Simulation summary

r2SCAN meta-GGA gives CaCo6Sb4 in P-6m2 a N(E_F) of 0.37 per eV per atom.
r2SCAN meta-GGA gives ErAgSn in P-62m a N(E_F) of 0.13 per eV per atom.
r2SCAN meta-GGA predicts that Mg2Rh3Sn in P-3m1 has a N(E_F) of 0.23 per eV per atom.
r2SCAN meta-GGA predicts that PdSnAs in P21/c has a N(E_F) of 0.17 per eV per atom.